Simulation summary

formula	case	theory	smallest H-Zr-H angle [degrees]	largest H-Zr-H angle [degrees]
gaseous ZrCpH3⁻	doublet, anion of: (cyclopentadienyl)trihydridozirconium	ωB97X-D3(BJ)	101	107